DFT results

BF<sub>8</sub>Sb (#63) by the RPA on formation and cohesion (on r²SCAN's orbitals) => RPA cohesive energy 3.89 eV/atom, RPA energy of formation ΔE<sub>f</sub> -2.48 eV/atom
barium orthoborate (Ba<sub>3</sub>(BO<sub>3</sub>)<sub>2</sub>) (#167) by the RPA on formation and cohesion (on r²SCAN's orbitals) => RPA cohesive energy 5.90 eV/atom, RPA energy of formation ΔE<sub>f</sub> -3.05 eV/atom
Al<sub>2</sub>O<sub>5</sub>Zr (#63) by the RPA on formation and cohesion (on r²SCAN's orbitals) => RPA cohesive energy 6.48 eV/atom
ScPtAs (F-43m) by the RPA on formation and cohesion (on r²SCAN's orbitals) => RPA cohesive energy 5.27 eV/atom
Mg<sub>2</sub>PtSr (#63) by the RPA on formation and cohesion (on r²SCAN's orbitals) => RPA cohesive energy 3.07 eV/atom, RPA energy of formation ΔE<sub>f</sub> -0.60 eV/atom
CPt<sub>3</sub>Zr<sub>5</sub> (#193) by the RPA on formation and cohesion (on r²SCAN's orbitals) => RPA cohesive energy 6.90 eV/atom
PtZr (#63) by the RPA on formation and cohesion (on r²SCAN's orbitals) => RPA cohesive energy 6.89 eV/atom
Sc3SiS2 (Immm) by the RPA on formation and cohesion (on r²SCAN's orbitals) => RPA cohesive energy 5.25 eV/atom, RPA energy of formation ΔE<sub>f</sub> -1.63 eV/atom
tetraboron carbide (B<sub>4</sub>C) (#36) by the RPA on formation and cohesion (on r²SCAN's orbitals) => RPA cohesive energy 6.03 eV/atom, RPA energy of formation ΔE<sub>f</sub> -0.13 eV/atom [experimental value: B4C (R-3m): cohesive energy 3020 kJ/mol, formation enthalpy -17.1 kcal/mol (298 K)]
CoO<sub>3</sub>Sc perovskite by the RPA on formation and cohesion (on r²SCAN's orbitals) => RPA cohesive energy 5.61 eV/atom
InNi<sub>5</sub>Sc<sub>12</sub> (#71) by the RPA on formation and cohesion (on r²SCAN's orbitals) => RPA cohesive energy 4.30 eV/atom
As<sub>2</sub>PtY<sub>2</sub> (#186) by the RPA on formation and cohesion (on r²SCAN's orbitals) => RPA cohesive energy 5.42 eV/atom
D019 InSc<sub>3</sub> by the RPA on formation and cohesion (on r²SCAN's orbitals) => RPA cohesive energy 3.84 eV/atom
In<sub>5</sub>Pd<sub>7</sub> (#12) by the RPA on formation and cohesion (on r²SCAN's orbitals) => RPA cohesive energy 3.70 eV/atom
Mg5Te4S (I-4m2) by the RPA on formation and cohesion (on r²SCAN's orbitals) => RPA cohesive energy 3.05 eV/atom, RPA energy of formation ΔE<sub>f</sub> -1.20 eV/atom
Cu<sub>5</sub>Zr (#216) by the RPA on formation and cohesion (on r²SCAN's orbitals) => RPA cohesive energy 3.83 eV/atom
Mg2Cu3Si (P63/mmc) by the RPA on formation and cohesion (on r²SCAN's orbitals) => RPA cohesive energy 3.04 eV/atom, RPA energy of formation ΔE<sub>f</sub> -0.21 eV/atom
B8 barium monoxide by the RPA on formation and cohesion (on r²SCAN's orbitals) => RPA cohesive energy 4.91 eV/atom, RPA energy of formation ΔE<sub>f</sub> -2.78 eV/atom [experimental value: BaO (Fm-3m): cohesive energy 5.12 eV per atom (atomization enthalpy at 298 K, from measured heats, thermochemical cycle); BaO (NaCl type, Fm-3m): formation enthalpy -553.5 kJ/mol (298 K)]
As<sub>3</sub>Ga<sub>4</sub>P (#215) by the RPA on formation and cohesion (on r²SCAN's orbitals) => RPA cohesive energy 3.29 eV/atom
S<sub>4</sub>Sc<sub>3</sub> (#12) by the RPA on formation and cohesion (on r²SCAN's orbitals) => RPA cohesive energy 5.38 eV/atom, RPA energy of formation ΔE<sub>f</sub> -2.13 eV/atom
AlNi<sub>5</sub>P (#123) by the RPA on formation and cohesion (on r²SCAN's orbitals) => RPA cohesive energy 4.43 eV/atom, RPA energy of formation ΔE<sub>f</sub> -0.45 eV/atom
CuMn (#123) by the RPA on formation and cohesion (on r²SCAN's orbitals) => RPA cohesive energy 2.92 eV/atom
δ-titanium mononitride by the RPA on formation and cohesion (on r²SCAN's orbitals) => RPA cohesive energy 6.45 eV/atom [experimental value: cohesive energy 305 kcal/mol, or 6.61 eV per atom]
MgAgSb (F-43m) by the RPA on formation and cohesion (on r²SCAN's orbitals) => RPA cohesive energy 2.54 eV/atom, RPA energy of formation ΔE<sub>f</sub> -0.26 eV/atom
Sc<sub>2</sub>Sn (#189) by the RPA on formation and cohesion (on r²SCAN's orbitals) => RPA cohesive energy 4.25 eV/atom
strontium dicarbide (SrC<sub>2</sub>) (#12) by the RPA on formation and cohesion (on r²SCAN's orbitals) => RPA cohesive energy 5.49 eV/atom, RPA energy of formation ΔE<sub>f</sub> -0.24 eV/atom [experimental value: SrC2 (tetragonal, I4/mmm): formation enthalpy -84.5 kJ/mol (298 K)]
YRhSb (P-62m) by the RPA on formation and cohesion (on r²SCAN's orbitals) => RPA cohesive energy 5.33 eV/atom, RPA energy of formation ΔE<sub>f</sub> -1.11 eV/atom
aluminium oxide (Al<sub>2</sub>O<sub>3</sub>) (#33) by the RPA on formation and cohesion (on r²SCAN's orbitals) => RPA cohesive energy 6.15 eV/atom, RPA energy of formation ΔE<sub>f</sub> -3.38 eV/atom [experimental value: formation enthalpy -1662.3 kJ/mol (κ, 298.15 K); Al2O3 (phase not stated): cohesive energy 6.33 eV per atom (atomization enthalpy at 298 K, from measured heats, thermochemical cycle)]
Ba<sub>3</sub>O<sub>6</sub>Se (#148) by the RPA on formation and cohesion (on r²SCAN's orbitals) => RPA cohesive energy 4.53 eV/atom, RPA energy of formation ΔE<sub>f</sub> -2.28 eV/atom
AsIrSr (#109) by the RPA on formation and cohesion (on r²SCAN's orbitals) => RPA cohesive energy 4.60 eV/atom
Mn2Cu (I4/mmm) by the RPA on formation and cohesion (on r²SCAN's orbitals) => RPA cohesive energy 2.85 eV/atom
B<sub>6</sub>C<sub>8</sub>Mg<sub>3</sub> (#20) by the RPA on formation and cohesion (on r²SCAN's orbitals) => RPA cohesive energy 5.75 eV/atom, RPA energy of formation ΔE<sub>f</sub> -0.19 eV/atom